First-principles data

Crystal	Space group	System	Method	Remark	Highest zone-center phonon [cm⁻¹]
ZnTiN2	I-42d	+1.12% shear strain between [001] and [100]	GGA-PBEsol	without LO-TO splitting	758
Mg1 N1 V3	Pm-3m	-	N12	without LO-TO splitting	699
Cs1 S2 V1	C2/c	on the lattice of CsVSe2	r²SCAN	without LO-TO splitting	422
Ag1 Al1 Zr1	P-6m2	-1.5% uniaxial strain along [0001]	r²SCAN	without LO-TO splitting	307
NiAlGe	F-43m	-	SevenNet-l3i5 (machine-learned potential)	without LO-TO splitting	278
MnZn12	Im-3	on the lattice of MnAl12	SevenNet-l3i5 (machine-learned potential)	without LO-TO splitting	196
F6 Fr2 Na1 Tl1	Fm-3m	-	HSE	without LO-TO splitting	446
LiYS2	R3m	-	PET-OMat-S (machine-learned potential)	without LO-TO splitting	315
S2 Se1 Te1 Zn4	Cm	+3.6% uniaxial strain along [100], other dimensions held	GGA-PBEsol	without LO-TO splitting	278
O4 Pb2 Ta1	I4/mmm	at 2 GPa	r²SCAN	without LO-TO splitting	574
Cl6 Cs1 In1 Pb1	P312	-2.4% uniaxial strain along [11-20]	GGA-PBEsol	without LO-TO splitting	256
TiPtTe4	P-3m1	-	HSE06+D3(BJ)	without LO-TO splitting	293